DFT results

The (110) surface of CuMoPt2 [P4/mmm, #123] (7.8 Å film) was studied in EAM (force field), where its surface energy equals 2.3 J/m².